Simulation summary

Calculations on a Sc-on-Hf substitution (ScHf) in ferroelectric orthorhombic hafnia (charge +1, spin 1, about C1 symmetry, nucleus: O with 3 Hf at 2.02 to 2.22 Å, 2.57 Å from the atom with the most spin) with r2SCAN on HSE06 geometries (remark: a lower, rearranged state exists; the electron may be partly the host's own; in a test radical the isotropic part was over 25% off the all-electron value) yield an isotropic hyperfine parameter a for ¹⁷O of -9.40 MHz and an A_dip(¹⁷O) (A∥ = A_iso + 2A_dip) of -8.98 MHz. With PBEsol on HSE06 geometries, we obtain for Mg on Zr's site next to a vacancy of O in monoclinic ZrO2 [P21/c] (charge +1, spin 1/2, on the O site with 3 Zr at a mean 2.09 Å, about C1 symmetry, nucleus: O with 2 Zr at 2.01 to 2.12 Å and 1 Mg at 2.12 Å, 2.57 Å from the atom with the most spin) (remark: this charge is never the stable one) an isotropic hyperfine parameter a for ¹⁷O of -15.3 MHz, an A_dip(¹⁷O) (A∥ = A_iso + 2A_dip) of -20.3 MHz, a ¹⁷O NQCC of 2.02 MHz and a site spin magnetisation (Voronoi-cell integration) of 0.131 electrons. With r2SCAN on HSE06 geometries, we obtain for a Ga-on-Al substitution paired with a C-on-Al substitution (GaAl–CAl) in alpha-aluminum oxide (charge +2, spin 1/2, about C1 symmetry, nucleus: O with 3 Al at 1.77 to 1.87 Å, 2.74 Å from the atom with the most spin) (remark: in a test radical the isotropic part was over 25% off the all-electron value) an isotropic hyperfine parameter a for ¹⁷O of -5.09 MHz and an A_dip(¹⁷O) (A∥ = A_iso + 2A_dip) of -5.26 MHz.